First-principles data

When orthorhombic Ni5Cu2Au2 in Immm ((001)-plane biaxial strain: -1%) is calculated with EAM (force field), the strain-induced change in total energy is 1.643 meV/atom and the average in-plane stress (σxx + σyy)/2 (tensile > 0) is -2.147 GPa.
When tetragonal Ti3Cu4 in I4/mmm (under uniaxial strain of +1.5% in the [110] direction) is calculated with PET-OMat-S (machine-learned potential), the strain-induced change in total energy is 1.818 meV/atom and the uniaxial stress (tension positive) is 2.842 GPa.
We ran PET-OMat-S (machine-learned potential) on monoclinic IrNi3Ge2Si2 in Pm (+2.4% [001] uniaxial strain, lateral dimensions fixed) and found that its strain-induced change in total energy is 4.814 meV/atom and its uniaxial stress (tension positive) is 4.567 GPa.
We ran MACE-MPA-0 (machine-learned potential) on cubic Cu3AsS4 in P-43m (under uniaxial strain of +1% in the [001] direction) and found that its strain-induced change in total energy is 0.209 meV/atom and its uniaxial stress (tension positive) is 0.362 GPa.
We ran vdW-DF3-opt1 on cubic Mg6SnSiNF in F-43m (-2.4% [111] uniaxial strain, lateral dimensions fixed) and found that its strain-induced change in total energy is 3.976 meV/atom and its uniaxial stress (tension positive) is -3.254 GPa.
We ran PET-OMAD-S (machine-learned potential) on BaCd2P2 in P-3m1 (+3% biaxial strain in the (11-20) plane) and found that its strain-induced change in total energy is 14.54 meV/atom and its average in-plane stress (σxx + σyy)/2 (tensile > 0) is 3.013 GPa.
When monoclinic BaSrLaTaO6 in Cm (+3% [001] uniaxial strain, lateral dimensions fixed) is calculated with DFT-r2SCAN, the strain-induced change in total energy is 9.574 meV/atom and the uniaxial stress (tension positive) is 6.619 GPa.
When wolframite InTaO4 in P2/c (+2.25% shear strain between [100] and [010]) is calculated with AM05, the strain-induced change in total energy is 1.297 meV/atom and the shear stress is 1.519 GPa.
We ran DFT-r2SCAN on rhombohedral CdGaSbS in R3m ((11-20)-plane biaxial strain: +1.5%) and found that its strain-induced change in total energy is 3.899 meV/atom and its average in-plane stress (σxx + σyy)/2 (tensile > 0) is 1.648 GPa.
We ran DFT-PBEsol on Sn3Si6C in Imm2 (+0.5% biaxial strain in the (001) plane) and found that its strain-induced change in total energy is 0.424 meV/atom and its average in-plane stress (σxx + σyy)/2 (tensile > 0) is 0.662 GPa.
We ran DFT-PBEsol on tetragonal FeNi6Ge in P4/mmm (under uniaxial strain of +0.8% in the [001] direction) and found that its strain-induced change in total energy is 0.336 meV/atom and its uniaxial stress (tension positive) is 1.356 GPa.
When rhombohedral In7GaP5Sb3 in R3m ((0001)-plane biaxial strain: +1.5%) is calculated with HSEsol, the strain-induced change in total energy is 5.020 meV/atom and the average in-plane stress (σxx + σyy)/2 (tensile > 0) is 1.904 GPa.
We ran DFT-r2SCAN on monoclinic UCd2O5 in C2/c ((001)-plane biaxial strain: +3%) and found that its strain-induced change in total energy is 8.295 meV/atom and its average in-plane stress (σxx + σyy)/2 (tensile > 0) is 3.200 GPa.
We ran DFT-PBEsol on tetragonal Mg2Mo4NiRh5 in I4/mmm ((001)-plane biaxial strain: +1%) (remark: doubtful) and found that its strain-induced change in total energy is 2.991 meV/atom.
We ran DFT-r2SCAN on orthorhombic Ga3Al3N5P in Pmm2 (-1.5% [010] uniaxial strain, lateral dimensions fixed) and found that its strain-induced change in total energy is 2.939 meV/atom and its uniaxial stress (tension positive) is -5.026 GPa.
When tetragonal MgRuCo2C in P4/mmm ((001)-plane biaxial strain: +3%) is calculated with DFT (LDA), the strain-induced change in total energy is 27.36 meV/atom and the average in-plane stress (σxx + σyy)/2 (tensile > 0) is 11.10 GPa.
When tetragonal Nb5CuAl4 in P4/mmm ((110)-plane biaxial strain: -0.8%) is calculated with PET-OMat-S (machine-learned potential), the strain-induced change in total energy is 0.339 meV/atom and the average in-plane stress (σxx + σyy)/2 (tensile > 0) is -0.342 GPa.
We ran DFT-PBEsol on orthorhombic ordered Cd0.2Zn0.8O in Immm (under uniaxial strain of +1.5% in the [010] direction) and found that its strain-induced change in total energy is 0.905 meV/atom and its uniaxial stress (tension positive) is 1.913 GPa.
We ran rigid-ion Morse (force field) on BaNiO2 in Cmcm (+2.4% biaxial strain in the (100) plane, other dimensions held) (remark: doubtful: it relaxed to a cell whose proportions differ from the given one's by over 8%) and found that its strain-induced change in total energy is 7.569 meV/atom and its average in-plane stress (σxx + σyy)/2 (tensile > 0) is 2.775 GPa.
When monoclinic La2TaNbO8 in C2 ((100)-plane biaxial strain: -1.5%) is calculated with DFT-PBEsol, the strain-induced change in total energy is 4.166 meV/atom and the average in-plane stress (σxx + σyy)/2 (tensile > 0) is -3.327 GPa.
When Sr2AuAsO6 in C2/m (+1.5% biaxial strain in the (010) plane, other dimensions held) is calculated with DFT-HSE06 (remark: doubtful: two programs disagree under PBEsol), the strain-induced change in total energy is 4.873 meV/atom.
We ran MACE-MPA-0 (machine-learned potential) on orthorhombic MoWCo4Ni2 in Cmmm (biaxially strained by +2.4% in the (010) plane, cell otherwise fixed) and found that its strain-induced change in total energy is 23.12 meV/atom and its average in-plane stress (σxx + σyy)/2 (tensile > 0) is 11.93 GPa.
When trigonal GaBP2 in P3m1 (biaxially strained by +1.6% in the (11-20) plane, cell otherwise fixed) is calculated with DFT-PBEsol, the strain-induced change in total energy is 7.549 meV/atom and the average in-plane stress (σxx + σyy)/2 (tensile > 0) is 4.588 GPa.
When trigonal Li14P2N6O3 in P-3 ((0001)-plane biaxial strain: -2.4%) is calculated with DFT-r2SCAN, the strain-induced change in total energy is 8.119 meV/atom and the average in-plane stress (σxx + σyy)/2 (tensile > 0) is -5.779 GPa.
When VCo3 in Pm-3m (+1.6% biaxial strain in the (001) plane) is calculated with PET-OMat-S (machine-learned potential), the strain-induced change in total energy is 5.270 meV/atom and the average in-plane stress (σxx + σyy)/2 (tensile > 0) is 4.678 GPa.
We ran MACE-MPA-0+D3(BJ) (machine-learned potential) on tetragonal K2NaGeOF5 in I4mm ((110)-plane biaxial strain: +0.75%) and found that its strain-induced change in total energy is 0.437 meV/atom and its average in-plane stress (σxx + σyy)/2 (tensile > 0) is 0.633 GPa.
We ran DFT (LDA) on rhombohedral GaS (gallium monosulfide) in R-3m (under uniaxial strain of +1.2% in the [11-20] direction) and found that its strain-induced change in total energy is 0.899 meV/atom, its uniaxial stress (tension positive) is 1.191 GPa and its harmonic mean of the directional hole effective masses is 0.344 mₑ.
We ran DFT-r2SCAN on triclinic InGa3Al2As2Sb4 in P1 (under uniaxial strain of -1% in the [010] direction) and found that its strain-induced change in total energy is 0.816 meV/atom and its uniaxial stress (tension positive) is -0.910 GPa.
When NaHSe in P21/m (+2.25% shear strain between [001] and [010]) is calculated with PET-OMAD-S (machine-learned potential), the strain-induced change in total energy is 0.086 meV/atom and the shear stress is 0.054 GPa.
When monoclinic TaWMo3 in Cm ((001)-plane biaxial strain: -1.2%) is calculated with MACE-MPA-0 (machine-learned potential), the strain-induced change in total energy is 6.140 meV/atom and the average in-plane stress (σxx + σyy)/2 (tensile > 0) is -5.145 GPa.
When rhombohedral GaAl4PAs4 in R3m ([1-100]–[11-20] shear strain: +1.12%) is calculated with GFN1-xTB (tight binding), the strain-induced change in total energy is 0.294 meV/atom and the shear stress is 0.378 GPa.
We ran PET-MAD-S 1.6+D3(BJ) (machine-learned potential) on rhombohedral HgGa4As4Se in R3m (under uniaxial strain of +2.4% in the [1-100] direction) and found that its strain-induced change in total energy is 3.657 meV/atom and its uniaxial stress (tension positive) is 2.098 GPa.